First-principles data

monoclinic BeBrCl2Cs in Cc, No. 9 (under uniaxial strain of -2.4% in the [100] direction) was studied in HSE06+BSE, where its E_b (lowest direct exciton) equals 0.826 eV, its lowest bright exciton energy equals 5.626 eV and its real part of the complex refractive index at 589 nm with excitonic effects equals 1.784.
Li7O2Cl3 in I4/mmm (at 1.5 GPa) was studied in HSE06+BSE, where its E_b (lowest direct exciton) equals 0.794 eV, its lowest bright exciton energy equals 6.122 eV and its real part of the complex refractive index at 589 nm with excitonic effects equals 1.855.